Calculated properties

[1-10]-tilt symmetric (118) grain boundary in WSi2 (C11b structure)
functional: r2SCAN
d_min(Si-Si): 2.39 Å
smallest distance between an silicon atom and any tungsten atom: 2.37 Å
d_min(W-W): 3.09 Å

the Σ7 (321)[-111] symmetric tilt grain boundary in diamond-cubic Si
functional: r2SCAN
nearest-neighbour Si–Si distance: 2.30 Å

the (021) twin boundary in C54 TiSi2, with a the shortest axis and c the longest
functional: r2SCAN
d_min(Si-Si): 2.33 Å
smallest distance between an silicon atom and any titanium atom: 2.42 Å
d_min(Ti-Ti): 3.03 Å

molybdenum disilicide (I4/mmm), C11b structure, in compression along [100], other stresses relaxed
functional: r2SCAN
remark: past the first instability in r2SCAN
shortest interatomic distance d(Si–Si) at the highest stress for pairs that were neighbours before straining: 2.57 Å
maximum Si-Si distance at maximum stress among pairs that are neighbors at zero strain: 2.69 Å
min. Mo-Si distance at max. stress (neighbors defined at zero strain): 2.56 Å
length of the longest original Mo–Si bond at the stress maximum: 2.71 Å

CoSi2 (Fm-3m), fluorite-type structure, under a constant hydrostatic pressure of 8 GPa, in tension along [100], other stresses relaxed, stress and strain counted from the hydrostatic state
functional: r2SCAN
remark: run without spin, though a magnetic state lies lower at the highest stress; past the first instability in r2SCAN
shortest interatomic distance d(Si–Si) at the highest stress for pairs that were neighbours before straining: 2.34 Å
maximum Si-Si distance at maximum stress among pairs that are neighbors at zero strain: 4.20 Å
min. Co-Si distance at max. stress (neighbors defined at zero strain): 2.67 Å
length of the longest original Co–Si bond at the stress maximum: 2.67 Å